{"formula": "hydroxylated (1̄11) surface of monoclinic HfO₂ with 2.3 terminal and 2.3 bridging OH groups per nm²", "case": "surface Hf atom (bonded to 6 O and H; 1.6 Å below the adsorbate-free surface's top heavy atom) beside the adsorbed product of the step O-SiH2(NEt2)* + H2O → O-SiH2(OH)* + HNEt2 (earlier: SiH2(NEt2)2 binds at O-H and loses NEt2 as HNEt2), adsorbed at an areal density of 0.76/nm²", "xc": "PBEsol ΔSCF on r2SCAN+rVV10 geometries", "remark": "its lab check passed, but had no case like this; the product may have lower forms; less sure for a transition metal in a compound", "core-level Hf 4f7/2 binding-energy shift (relative to the substrate's own line) [eV]": 0.02}
{"formula": "H₂O* + I* → HI* + OH* over Mo(321) at an I precoverage of 6.3 per nm²", "case": "1.11 nm² surface supercell", "xc": "harmonic transition-state theory on r2SCAN+rVV10//rev-vdW-DF2", "remark": "the same calculation in rev-vdW-DF2 missed its lab check on clean surfaces' barriers", "log10 of the forward rate constant in s⁻¹ (200 °C, per site at unit coverages)": -3.6, "log10 of the forward rate constant in s⁻¹ (300 °C, per site at unit coverages)": -0.9, "log10 of the forward rate constant in s⁻¹ (400 °C, per site at unit coverages)": 1.0}
{"formula": "amorphous In-Ga-Zn oxide (In:Ga:Zn = 3:1:1)", "case": "O atom (bonded to 1 In, 2 Ga and 1 Zn; 3.86 Å from the defect) at interstitial H (charge -1; as H on metal; nearest metals In at 1.8 Å, In at 2.3 Å, In at 2.7 Å, In at 3.0 Å and Ga at 3.2 Å)", "xc": "HSE06 on r2SCAN geometries", "remark": "such values missed their lab check; a learned potential made the glass; usually not the lowest form at this charge; the sign means little, as η is near 1", "quadrupole coupling C_Q of ¹⁷O [MHz]": 3.26}
{"formula": "the gas-phase dissociative ionization e⁻ + CoCp(SMe2) → CoCp + Me2S⁺ + 2 e⁻", "xc": "r2SCAN-D4//ωB97X-D3(BJ)", "remark": "not checked against measurements", "thermochemical threshold energy at 0 K [eV]": 10.10}
{"formula": "C", "sg": "Fd3̄m", "case": "substitutional iron impurity, charge +1, spin 1/2, about D2d symmetry, nucleus: C with 4 C at 1.54 to 1.55 Å, 2.96 Å from the atom with the most spin, mean of 12 alike", "xc": "PBEsol on HSE06 geometries", "remark": "not a gapped ground state in this method", "isotropic ¹³C hyperfine coupling a [MHz]": -0.83, "axial ¹³C hyperfine coupling b (A∥ = a + 2b) [MHz]": 0.61, "net spin on the atom (in its Voronoi cell) [electrons]": 0.001}
{"formula": "adsorbed CH₃O on the (100) surface of iridium", "case": "1.19 nm² surface supercell", "xc": "rev-vdW-DF2", "remark": "at best metastable in rev-vdW-DF2; a forced packing, past saturation", "work function (11.8 per nm²) [eV]": 3.49, "mean Bader charge per adsorbate (11.8 per nm²) [e]": -0.42}
{"formula": "CoCp(CO)2 adsorbed on chlorinated rutile TiO2(110), with 2.6 terminal Cl and 2.6 bridging Cl per nm²", "case": "associative (non-dissociative) adsorption at 0.87 nm⁻²", "xc": "RPBE-D3//r2SCAN+rVV10", "remark": "not checked against measurements; depends on the slab's thickness", "adsorption energy (negative if bound) [eV]": -0.83}
{"formula": "Int2 of Ga-N bond oxidation by Br₂(aq) in GaCl₂(H₂O)-NH₂, a cluster model of GaN", "case": "3 further explicit waters, etchant at 1 mol/L, multistep oxidation; at this point: with the bond whole and no new group other than water on the metal after the oxidant has split", "xc": "B3LYP-D4/C-PCM", "Ga-N distance (bond to the leaving group) [Å]": 2.130}